compound & space group & theory & result \\
\hline
barium hexaselenohypodiphosphate & P21/c, #14 & an estimate of Ce³⁺'s light (r2SCAN+U ΔSCF and a learned potential's force constants) & predicted Stokes shift ΔS of the Ce³⁺ activator 0.33 eV; estimated FWHM of each of the two Ce³⁺ emission bands at room temperature 220 meV \\
ordered Na0.5Li0.5Hg0.5Zn0.5GaS3 & C2, #5 & DFT-HSE06 & cell volume per atom 22.1 Å3/atom \\
AlBe2AgTe4 & I-4, #82 & r2SCAN+rVV10 & density 5.30 g/cm³; energy above the lowest-energy combination of other phases 30 meV atom⁻¹; crystal binding energy relative to isolated atoms 3.49 eV/atom \\
CuCaSb & P4/nmm, #129 & DFT-PBEsol & magnetic moment 0.00 μB per atom \\